Calculated properties

Q: What does r²SCAN give for orthorhombic Hg$_3$Te$_4$Zn (Amm2, no. 38)?
A: The total-energy difference E − E(ordered I$\bar{4}$2m) is 9.001 meV/atom.

Q: What does HSEsol give for orthorhombic In$_2$Sb$_4$SnZn (Pmm2, no. 25) (remark: doubtful: it includes the strain energy of another functional's geometry)?
A: The total-energy difference E − E(ordered I$\bar{4}$2m) is 21.30 meV/atom.

Task: estimate the HSE06 result for orthorhombic CdCu$_2$S$_4$Si (Ama2, no. 40) (remark: doubtful: it includes the strain energy of another functional's geometry).
Answer: total-energy difference E − E(ordered I$\bar{4}$2m) 179.1 meV/atom

Task: estimate the CAM-B3LYP result for MgIn2SnAs4 (P1) (remark: doubtful: it includes the strain energy of another functional's geometry).
Answer: total-energy difference E − E(ordered I$\bar{4}$2m) 8.645 meV/atom

Task: estimate the r²SCAN+rVV10 result for In3AlSb4 (Amm2) (remark: doubtful: it includes the strain energy of another functional's geometry).
Answer: total-energy difference E − E(ordered I$\bar{4}$2m) 7.693 meV/atom

Task: estimate the HSE06 result for orthorhombic C$_4$Cu$_4$Lu$_3$Y (Pmm2, no. 25) (remark: doubtful: it includes the strain energy of another functional's geometry).
Answer: total-energy difference E − E(ordered I$\bar{4}$2m) -0.033 meV/atom

Task: estimate the r²SCAN result for monoclinic Cl$_4$Cu$_2$Mg (C2, no. 5) (remark: doubtful: it includes the strain energy of another functional's geometry).
Answer: total-energy difference E − E(ordered I$\bar{4}$2m) -0.013 meV/atom

Q: What does HSE06 give for monoclinic As$_4$BePb$_2$Zn (C2, no. 5) (remark: doubtful: it includes the strain energy of another functional's geometry)?
A: The total-energy difference E − E(ordered I$\bar{4}$2m) is -1.733 meV/atom.

Q: What does PBEsol give for monoclinic AgGaS$_4$Zn$_2$ (C2, no. 5)?
A: The total-energy difference E − E(ordered I$\bar{4}$2m) is 10.16 meV/atom.

Q: What does PBEsol give for LiCuAg2Cl4 (Pmm2)?
A: The total-energy difference E − E(ordered I$\bar{4}$2m) is 0.505 meV/atom.

Task: estimate the PBEsol result for tetragonal CdPbRb$_2$Te$_4$ (P4/nbm, no. 125).
Answer: total-energy difference E − E(ordered I$\bar{4}$2m) 3.001 meV/atom

Q: What does HSE06 give for LiHg2TlTe4 (P1) (remark: doubtful: it includes the strain energy of another functional's geometry)?
A: The total-energy difference E − E(ordered I$\bar{4}$2m) is 3.852 meV/atom.

Task: estimate the B1WC result for orthorhombic Cd$_2$InNaS$_4$ (Amm2, no. 38) (remark: doubtful: it includes the strain energy of another functional's geometry).
Answer: total-energy difference E − E(ordered I$\bar{4}$2m) 82.95 meV/atom

Q: What does B3PW91 give for orthorhombic CdCu$_2$SiTe$_4$ (Ama2, no. 40) (remark: doubtful: it includes the strain energy of another functional's geometry)?
A: The total-energy difference E − E(ordered I$\bar{4}$2m) is 26.66 meV/atom.

Task: estimate the mBEEF result for orthorhombic Br$_4$HgLi$_2$ (Ama2, no. 40) (remark: doubtful: it includes the strain energy of another functional's geometry).
Answer: total-energy difference E − E(ordered I$\bar{4}$2m) 15.78 meV/atom

Q: What does AM05 give for orthorhombic Ga$_2$MgTe$_4$ (Ama2, no. 40) (remark: doubtful: it includes the strain energy of another functional's geometry)?
A: The total-energy difference E − E(ordered I$\bar{4}$2m) is 11.36 meV/atom.